DFT results

TiNbGeC (P-6m2) | r²SCAN | bare intraband plasma frequency ħω_p: 4.82 eV | minimum unscreened plasma energy over polarizations: 3.69 eV | lowest plasmon frequency: 20.81 eV | solar energy absorption of an opaque layer: 44 % | luminous transmittance of a 10 nm thick film: 29 % | spectral extent of optical hyperbolicity: 0.00 eV
Ba2AgAu (Pmc21) | r²SCAN | bare intraband plasma frequency ħω_p: 2.62 eV | minimum unscreened plasma energy over polarizations: 2.48 eV | lowest plasmon frequency: 7.25 eV | LSPR quality factor −ε′/ε″ (λ = 633 nm): 0.45 | solar energy absorption of an opaque layer: 44 % | luminous transmittance of a 10 nm thick film: 45 %
CaIr3Ga4 (P4/mmm) | r²SCAN | bare intraband plasma frequency ħω_p: 4.64 eV | minimum unscreened plasma energy over polarizations: 4.24 eV | lowest plasmon frequency: 14.82 eV | LSPR quality factor −ε′/ε″ (λ = 633 nm): 0.26 | solar energy absorption of an opaque layer: 37 % | luminous transmittance of a 10 nm thick film: 25 %
Hf-Mn-Pd compound Hf₂MnPd (P4/mmm) | r²SCAN | bare intraband plasma frequency ħω_p: 4.74 eV | minimum unscreened plasma energy over polarizations: 4.46 eV | lowest plasmon frequency: 13.51 eV | solar energy absorption of an opaque layer: 45 % | luminous transmittance of a 10 nm thick film: 23 % | spectral extent of optical hyperbolicity: 0.00 eV
Ag4In (I4/m) | r²SCAN | bare intraband plasma frequency ħω_p: 8.38 eV | LSPR quality factor −ε′/ε″ (λ = 633 nm): 2.0 | solar energy absorption of an opaque layer: 17 % | luminous transmittance of a 10 nm thick film: 37 % | spectral extent of optical hyperbolicity: 0.00 eV | interband ε2 averaged over 800–2500 nm: 23
Ca-Ag-Al-Sn compound Ca₃AgAl₃Sn₂ (P6̄2m) | r²SCAN | bare intraband plasma frequency ħω_p: 2.92 eV | minimum unscreened plasma energy over polarizations: 2.85 eV | lowest plasmon frequency: 13.10 eV | LSPR quality factor −ε′/ε″ (λ = 633 nm): 0.05 | solar energy absorption of an opaque layer: 42 % | luminous transmittance of a 10 nm thick film: 20 %
TaNb3V8 (P3m1) | r²SCAN | bare intraband plasma frequency ħω_p: 2.60 eV | minimum unscreened plasma energy over polarizations: 2.37 eV | lowest plasmon frequency: 10.09 eV | solar energy absorption of an opaque layer: 37 % | luminous transmittance of a 10 nm thick film: 11 % | spectral extent of optical hyperbolicity: 0.00 eV
niobium tungsten boride NbW₂B₄ (Immm) | r²SCAN | bare intraband plasma frequency ħω_p: 6.35 eV | minimum unscreened plasma energy over polarizations: 5.89 eV | LSPR quality factor −ε′/ε″ (λ = 633 nm): 0.57 | solar energy absorption of an opaque layer: 30 % | luminous transmittance of a 10 nm thick film: 19 % | spectral extent of optical hyperbolicity: 0.00 eV
K-Ag-Pb compound KAgPb₂ (Cmcm) | r²SCAN | bare intraband plasma frequency ħω_p: 3.27 eV | minimum unscreened plasma energy over polarizations: 2.71 eV | lowest plasmon frequency: 10.03 eV | solar energy absorption of an opaque layer: 47 % | luminous transmittance of a 10 nm thick film: 23 % | spectral extent of optical hyperbolicity: 0.00 eV
Hf2Cu7 (C2/m) | r²SCAN | bare intraband plasma frequency ħω_p: 3.73 eV | minimum unscreened plasma energy over polarizations: 3.20 eV | lowest plasmon frequency: 14.83 eV | LSPR quality factor −ε′/ε″ (λ = 633 nm): 0.36 | solar energy absorption of an opaque layer: 37 % | luminous transmittance of a 10 nm thick film: 26 %
VMoZn4 (F-43m) | r²SCAN | bare intraband plasma frequency ħω_p: 2.92 eV | lowest plasmon frequency: 16.10 eV | solar energy absorption of an opaque layer: 46 % | luminous transmittance of a 10 nm thick film: 12 % | interband ε2 averaged over 800–2500 nm: 18
Ba-Pd-In compound Ba₃Pd₂In₃ (Cmcm) | r²SCAN | bare intraband plasma frequency ħω_p: 2.77 eV | minimum unscreened plasma energy over polarizations: 1.78 eV | lowest plasmon frequency: 9.26 eV | LSPR quality factor −ε′/ε″ (λ = 633 nm): 0.37 | solar energy absorption of an opaque layer: 43 % | luminous transmittance of a 10 nm thick film: 39 %
Ba-Pt-Bi compound BaPt₄Bi₁₂ (Im3̄) | r²SCAN+rVV10 | bare intraband plasma frequency ħω_p: 3.70 eV | lowest plasmon frequency: 12.40 eV | LSPR quality factor −ε′/ε″ (λ = 633 nm): 0.25 | solar energy absorption of an opaque layer: 36 % | luminous transmittance of a 10 nm thick film: 21 % | interband ε2 averaged over 800–2500 nm: 40
La-Ni-Zn compound LaNi₂Zn₂ (I4/mmm) | r²SCAN | bare intraband plasma frequency ħω_p: 5.04 eV | minimum unscreened plasma energy over polarizations: 4.25 eV | lowest plasmon frequency: 12.44 eV | LSPR quality factor −ε′/ε″ (λ = 633 nm): 0.18 | solar energy absorption of an opaque layer: 35 % | luminous transmittance of a 10 nm thick film: 21 %
La-Cu-Au compound La₄CuAu₃ (Pmm2) | r²SCAN | bare intraband plasma frequency ħω_p: 3.70 eV | minimum unscreened plasma energy over polarizations: 3.38 eV | lowest plasmon frequency: 10.28 eV | LSPR quality factor −ε′/ε″ (λ = 633 nm): 0.77 | solar energy absorption of an opaque layer: 38 % | luminous transmittance of a 10 nm thick film: 42 %
Mg-Sn compound MgSn₃ (P6₃/mmc) | r²SCAN | bare intraband plasma frequency ħω_p: 7.90 eV | minimum unscreened plasma energy over polarizations: 7.68 eV | lowest plasmon frequency: 13.22 eV | LSPR quality factor −ε′/ε″ (λ = 633 nm): 1.4 | solar energy absorption of an opaque layer: 14 % | luminous transmittance of a 10 nm thick film: 11 %
La4SbTeS2 (Imma) | r²SCAN+rVV10 | bare intraband plasma frequency ħω_p: 2.72 eV | minimum unscreened plasma energy over polarizations: 2.42 eV | lowest plasmon frequency: 10.92 eV | solar energy absorption of an opaque layer: 60 % | luminous transmittance of a 10 nm thick film: 61 % | spectral extent of optical hyperbolicity: 0.00 eV
MgAu4Zn2Sn (R-3m) | r²SCAN | bare intraband plasma frequency ħω_p: 7.80 eV | minimum unscreened plasma energy over polarizations: 7.63 eV | lowest plasmon frequency: 10.64 eV | LSPR quality factor −ε′/ε″ (λ = 633 nm): 1.7 | solar energy absorption of an opaque layer: 16 % | luminous transmittance of a 10 nm thick film: 23 %
Sc6Ga2Al (Immm) | r²SCAN | bare intraband plasma frequency ħω_p: 1.22 eV | minimum unscreened plasma energy over polarizations: 1.02 eV | lowest plasmon frequency: 13.79 eV | LSPR quality factor −ε′/ε″ (λ = 633 nm): 0.23 | solar energy absorption of an opaque layer: 43 % | luminous transmittance of a 10 nm thick film: 30 %
hafnium zirconium titanium nitride Hf₃Zr₃TiN₈ (R3̄m) | r²SCAN | bare intraband plasma frequency ħω_p: 5.39 eV | lowest plasmon frequency: 2.25 eV | extent of the optically clear region above the plasmon energy: 0.28 eV | LSPR quality factor −ε′/ε″ (λ = 633 nm): 2.1 | solar energy absorption of an opaque layer: 38 % | luminous transmittance of a 10 nm thick film: 86 %
Pd-Al compound Pd₆Al₅ (Immm) | r²SCAN | bare intraband plasma frequency ħω_p: 5.78 eV | minimum unscreened plasma energy over polarizations: 5.27 eV | lowest plasmon frequency: 17.44 eV | LSPR quality factor −ε′/ε″ (λ = 633 nm): 1.3 | solar energy absorption of an opaque layer: 30 % | luminous transmittance of a 10 nm thick film: 47 %
yttrium platinum silicide Y₃Pt₄Si₂ (C2/m) | r²SCAN | bare intraband plasma frequency ħω_p: 3.78 eV | minimum unscreened plasma energy over polarizations: 2.86 eV | lowest plasmon frequency: 15.07 eV | LSPR quality factor −ε′/ε″ (λ = 633 nm): 0.36 | solar energy absorption of an opaque layer: 41 % | luminous transmittance of a 10 nm thick film: 38 %
AsTe₆Ti₂ (C2/m) | r²SCAN+rVV10 | bare intraband plasma frequency ħω_p: 2.08 eV | minimum unscreened plasma energy over polarizations: 1.26 eV | lowest plasmon frequency: 17.52 eV | solar energy absorption of an opaque layer: 54 % | luminous transmittance of a 10 nm thick film: 39 % | spectral extent of optical hyperbolicity: 0.00 eV
Ca2Ni4Sn3Ge (P-4m2) | r²SCAN | bare intraband plasma frequency ħω_p: 4.76 eV | minimum unscreened plasma energy over polarizations: 3.45 eV | lowest plasmon frequency: 14.30 eV | LSPR quality factor −ε′/ε″ (λ = 633 nm): 0.71 | solar energy absorption of an opaque layer: 36 % | luminous transmittance of a 10 nm thick film: 43 %